{"compound": "protonolysis reaction Al(CH3O)Cl2(g) + CH3OH(g) → Al(CH3O)2Cl(g) + HCl(g)", "method": "PW6B95-D3(BJ)//ωB97X-D3(BJ)", "298 K reaction enthalpy [kJ/mol]": 20.9}
{"compound": "wurtzite AlN with 4.17% Si on the cation sublattice and 4.17% C on the anion sublattice", "system": "unstressed, one Al46Si2C2N46 SQS, uniform polarity inversion across the flat-layer hexagonal state", "method": "r²SCAN+rVV10", "remark": "not checked against measurements", "polarization switching barrier [meV per formula unit]": 247.1, "reaction energy of polarization switching, E_final − E_initial, without dopant rearrangement [meV per formula unit]": 0.9, "spontaneous polarization P_s (half the switched charge along c) [μC/cm²]": 136.6}
{"compound": "a-In–Ga–Zn–O with cation ratio In:Ga:Zn = 2:1:2", "system": "Ga atom (bonded to 5 O; 3.99 Å from the defect) at interstitial H (charge +1; as a hydroxyl; nearest metals Zn at 2.4 Å, Zn at 2.4 Å, In at 2.5 Å, In at 2.6 Å and Ga at 2.7 Å)", "method": "HSE06 on r²SCAN geometries", "remark": "such values missed their lab check; a learned potential made the glass; the sign means little, as η is near 1", "C_Q (e²qQ/h) of ⁷¹Ga [MHz]": -23.0}
{"compound": "Si3N4 on the polar planes of Al0.25Ga0.75N", "system": "interstitial H (charge +1; 5.1 Å into the Al0.25Ga0.75N from the interface at the N face (000-1) of Al0.25Ga0.75N; nearest its centre are H at 0.0 Å, N at 1.0 Å and Al at 2.0 Å) in a stack", "method": "PBEsol on HSE06 geometries", "remark": "atoms' shifts narrowly missed their lab check; one small model of the interface", "defect-induced initial-state N 1s binding-energy shift averaged over 2 atoms 2.7 Å from the defect center [eV]": 0.44, "defect-induced initial-state N 1s binding-energy shift averaged over 2 atoms 3.1 Å from the defect center [eV]": 0.33, "defect-induced initial-state Ga 2p binding-energy shift averaged over 2 atoms 3.2 Å from the defect center [eV]": 0.32, "defect-induced initial-state ΔE_B(N 1s) for one atom at a distance of 3.2 Å from the defect center [eV]": 0.31, "defect-induced initial-state ΔE_B(N 1s) for one atom at a distance of 3.3 Å from the defect center [eV]": 0.32, "defect-induced initial-state ΔE_B(Ga 2p) for one atom at a distance of 3.4 Å from the defect center [eV]": 0.31}
{"compound": "NO_ads on rhodium (100)", "method": "rev-vdW-DF2", "remark": "this method missed its lab check on binding energies", "harmonic ΔG_ads at 200 °C, 10 Pa [eV]": -1.53, "harmonic ΔG_ads at 300 °C, 10 Pa [eV]": -1.29, "harmonic ΔG_ads at 400 °C, 10 Pa [eV]": -1.04}
{"compound": "Sn–O bond cleavage in Sn(CH3)2(OH)-OSn(OH)2CH3 (tin-oxo photoresist cluster model) by HCl in aqueous solution", "system": "reactants plus 3 explicit H2O, preformed etchant complex conc. 1 M, incoming group attaches to the metal first", "method": "ωB97M-V/SMD//B3LYP-D4", "remark": "this method missed its lab check; includes the metal's uptake of water; the metal may hold too few waters; forms with a further bridge, which can be much lower, were left out", "ΔE_elec of the reactant complex vs. separated reactants [kJ/mol]": -117.4, "electronic energy ΔE of the intact-bond intermediate with a new non-aqua ligand on the metal, measured from the isolated reactants [kJ/mol]": -129.0, "electronic energy of the post-reactive complex measured from the reactants at infinite separation [kJ/mol]": -109.5}
{"compound": "V_O with added N near the a-HfO2/a-InGaZn4O7 interface", "system": "at a depth of 0.9 Å in amorphous InGaZn4O7 from interface 2", "method": "r2SCAN meta-GGA", "remark": "one site in one model; a metastable level in HSE06; the glass itself may hold the carrier; the defect moves or rebonds away from this site; includes a wider rearrangement of the stack; the same calculation in HSE06 missed its lab check", "(+3/+2) charge transition level above the a-InGaZn4O7 VBM [eV]": 1.06}
{"compound": "gaseous GaCl2(iPr-amd)", "system": "name: dichloro(N,N'-diisopropylacetamidinato)gallium", "method": "binary-encounter-Bethe (BEB) theory on Hartree-Fock orbitals with an ωB97M-V threshold", "remark": "not checked against measurements", "incident electron energy at maximum ionization cross section [eV]": 78}
{"compound": "diffusion of the pair of substitutional W and a vacancy on Al sites in bulk L12 Al3Sc", "method": "GGA-PBEsol", "remark": "not checked against measurements", "energy barrier for migration [eV]": 2.22}
{"compound": "monoclinic ZrO2", "space_group": "P2_1/c", "system": "Al_Zr–Ta_Zr complex, charge +1, spin 1/2, about C1 symmetry, nucleus: O with 3 Zr at 2.04 to 2.18 Å, 2.98 Å from the atom with the most spin", "method": "DD-PBE0 on HSE06 geometries", "remark": "a lower, rearranged state exists", "isotropic ¹⁷O HFCC [MHz]": -2.81, "anisotropic ¹⁷O hyperfine coupling constant b (A∥ = a + 2b) [MHz]": -3.64, "¹⁷O quadrupole coupling constant [MHz]": -0.91, "N↑ − N↓ in the atom's Voronoi cell [electrons]": 0.020}
{"compound": "clean Ge(111)-(2×2) with adatoms", "system": "reaction P(SiH3)3(g) → P(SiH3)2* + SiH3* (dissociative adsorption; P(SiH3)2 goes to the Ge adatom and SiH3 to the Ge rest atom) at an adatom and the nearest rest atom (bare Ge and bare Ge), surface cell area 1.66 nm²", "method": "r²SCAN+rVV10", "ZPE contribution to the surface reaction barrier E_a, referenced to the adsorbed reactant [eV]": 0.00, "ZPE(TS) − ZPE(separated reactants) [eV]": 0.01, "ZPE shift of the initial-state adsorption energy (before reaction) [eV]": 0.01, "zero-point vibrational energy (ZPVE) correction to the reaction energy of the product relative to the separated reactants [eV]": 0.00}
{"compound": "bare (0001) β-Si3N4", "system": "surface N atom (bonded to 2 Si, and to C of the adsorbate; 0.3 Å below the adsorbate-free surface's top heavy atom) beside reacted hexafluorobutadiene (split into C2F3 (on N and Si), C2F2 (on N and Si) and F (on Si)), adsorption density 0.67 nm⁻²", "method": "r²SCAN on r²SCAN+rVV10 geometries", "remark": "the surface is metastable, as it has a lower form; other products may be lower", "net Bader charge of the nitrogen atom in the ground state [e]": -1.93, "N Bader charge (core-hole state, incl. hole charge) [e]": -1.53}
{"compound": "bare tetragonal SrTiO3(001), SrO-ended", "system": "ordered monolayer of the phosphonic acid C18H39O3P (R-PO(OH)2 → RPO3H* + H*, R = octadecyl, H* on a surface anion), 3-molecule cell, 4.95 molecules/nm²", "method": "BEEF-vdW on rev-vdW-DF2 geometries", "remark": "this kind of calculation missed its lab check; such changes were mostly too negative", "work function shift ΔΦ on coating (vacuum-level step, excluding band bending) [eV]": 1.99}
{"compound": "anatase polymorph of TiO2 with 1 Zn and 2 Ta incorporated substitutionally at Ti sites for every 16 formula units", "system": "space group P-4m2, lowest-energy configuration sampled, fully relaxed at zero pressure, a ≤ b in the parent anatase frame", "method": "r²SCAN+rVV10", "remark": "not checked against measurements", "length of lattice vector a [Å]": 3.788, "lattice parameter b [Å]": 3.788, "lattice constant c [Å]": 9.675, "unit-cell volume per formula unit (V/Z) [Å³]": 34.71}
{"compound": "amorphous HfSiO4", "system": "reaction Hf-O + H2S → Hf-SH + H-O of one molecule with one Hf-O bond, at one 2.09 Å bond picked for a low transition state, with the attacked Hf bonded to 6 O, and the leaving O to 3 Hf at angles of 97° and 151° to the bond, with the molecule beside it, before it reacts", "method": "r²SCAN+rVV10", "remark": "a learned potential made the glass", "distance of the departing oxygen atom from the attacked hafnium atom [Å]": 2.09, "interatomic distance from the attacked Hf center to the S of the reacting molecule [Å]": 2.72, "S(molecule)–H(transferred) distance [Å]": 1.35, "distance between the leaving O and the transferred H [Å]": 3.21}
{"compound": "HfOsP", "space_group": "P-62m", "method": "r2SCAN meta-GGA", "remark": "not checked against measurements; the lattice has imaginary phonons at 295 K in one or more functionals", "area fraction of open FS sheets [%]": 91, "contribution of closed electron sheets to the total Fermi surface area [%]": 8, "fraction of the total Fermi surface area in closed hole pockets [%]": 1}